DFT-r2SCAN predicts that an O atom (bonded to 1 In and 3 Zn; 3.82 Å from the defect) at an O vacancy (charge +2; the missing O was bonded to 1 In, 1 Ga and 2 Zn; nearest metals Zn at 1.9 Å, Ga at 2.4 Å, Zn at 2.5 Å, In at 2.6 Å and Ga at 3.4 Å) in InGaZnO4 with an amorphous structure (remark: not checked against measurements; a learned potential made the glass; includes a lasting rearrangement of the glass; without the cell's charged background, about 0.2 eV higher per unit of positive charge; with the core hole its sign may differ) has a ΔE_B(O 1s, initial state) with respect to the pristine-film O average of -0.02 eV and an O 1s BE shift (initial state only, same atom, defective minus pristine) of 0.07 eV.